Ga5NiLa3 [P-62m] by r²SCAN => real part of the dielectric function at 633 nm 1.8, imaginary relative permittivity (2nk) at 633 nm 30